Computed values

CsRbHgF6 (space group P3m1)
functional: DFT (r2SCAN)
net magnetic moment: 0.0 μB/atom